| Compound | Symmetry | Theory | Mean atoms-in-molecules (AIM) charge on Pb [e] | Mean atoms-in-molecules (AIM) charge on S [e] | Mean atoms-in-molecules (AIM) charge on F [e] |
|---|---|---|---|---|---|
| orthorhombic PbSF | #64 | r2SCAN+rVV10 | 1.38 | -0.57 | -0.81 |